Calculated properties

r2SCAN-D4//PBE0-D3(BJ) run on gas-phase reaction TaBr5 + H2O → TaBr4(OH) + HBr (remark: not checked against measurements; the barrier from the reactants' complex may be much higher) finished: enthalpy of activation, ΔH‡, at T = 298 K for a single step, with separated reactants as the zero of enthalpy = 0.5 kJ mol⁻¹
r2SCAN+rVV10//rev-vdW-DF2 run on reaction Al(N(CH3)2)2(acac)* → Al(N(CH3)2)2* + acac* on Al-terminated θ-CuAl2(001), acac: acetylacetonate (remark: the same calculation in rev-vdW-DF2 missed its lab check; the surface itself rearranges; DFT didn't follow the whole path) finished: activation barrier relative to the adsorbed reactant = 1.33 eV, ETS relative to the gas-phase reactant = -1.69 eV